monoclinic O<sub>9</sub>Se<sub>2</sub>V<sub>2</sub> (space group P2<sub>1</sub>/c), H<sub>i</sub> defect; r2SCAN+rVV10 with HSE06 band edges (remark: further charges may be stable); (+/0) CTL above the VBM 2.40 eV; (+/0) CTL below the CBM 0.90 eV
monoclinic NH<sub>4</sub>Y(C<sub>2</sub>O<sub>4</sub>)(SO<sub>4</sub>)·H<sub>2</sub>O (space group P2<sub>1</sub>/c), V<sub>H</sub> defect, reduced coordinates (0.03, 0.59, 0.26), position 4e; r2SCAN+rVV10 with HSE06 band edges; (+/0) CTL above the VBM 1.54 eV; (+/0) CTL below the CBM 3.68 eV; (0/-) CTL above the VBM 2.55 eV; (0/-) CTL below the CBM 2.68 eV
4H-carborundum, (N<sub>C</sub>–H<sub>i</sub>) defect complex; HSE; (2+/0) CTL above the VBM 1.18 eV; (2+/0) CTL below the CBM 1.96 eV
monoclinic GePdS<sub>3</sub> (space group C2/m), Ge<sub>Pd</sub> defect; HSE (remark: further charges may be stable); (+/0) CTL above the VBM 0.79 eV; (+/0) CTL below the CBM 1.44 eV
rhombohedral Sb<sub>2</sub>Se<sub>2</sub>Te (space group R3m), F<sub>Te</sub> defect; DD-RSH-CAM (remark: further charges may be stable); (+/-) CTL above the VBM 0.60 eV; (+/-) CTL below the CBM 0.02 eV
MgBe2S3 (space group Cc), interstitial Mg; HSE (remark: further charges may be stable); (2+/+) CTL above the VBM 3.17 eV; (2+/+) CTL below the CBM 0.94 eV; (+/0) CTL above the VBM 3.49 eV; (+/0) CTL below the CBM 0.63 eV
cubic Al<sub>3</sub>GaSb<sub>4</sub> (space group P-43m), V<sub>Al</sub> defect; r2SCAN+rVV10 with HSE06 band edges; (2-/3-) CTL above the VBM 0.81 eV; (2-/3-) CTL below the CBM 0.31 eV
monoclinic Ag<sub>2</sub>In<sub>2</sub>STe<sub>3</sub> (space group C2), N<sub>S</sub> defect; HSE; (0/-) CTL above the VBM 0.04 eV; (0/-) CTL below the CBM 1.02 eV